Q: What does DFT-PBEsol give for KCsSeS [P3m1]?
A: The static dielectric constant κ is 6.

Q: What does DFT-r2SCAN give for RbK2LaCl6 [R3]?
A: The static dielectric constant κ is 5.

Task: estimate the DFT-PBEsol result for Zn4MgTe2Se3 [P1].
Answer: static dielectric constant κ 10

Q: What does DFT-PBEsol give for Li3TaO4 [C2/m] (-2% biaxial strain in the (001) plane)?
A: The static dielectric constant κ is 26.

Q: What does DFT-r2SCAN give for aluminum tantalate [P2/c] (with the lattice vectors of AlVO4)?
A: The static dielectric constant κ is 17.

Task: estimate the DFT-PBEsol result for Al2CdSe3Te [P1].
Answer: static dielectric constant κ 10

Task: estimate the DFT-r2SCAN result for AlSiCN [P3m1] (+2.4% equibiaxial strain in (0001)).
Answer: static dielectric constant κ 10

Task: estimate the DFT-r2SCAN result for CdMg2PbTeSSe2 [P1].
Answer: static dielectric constant κ 10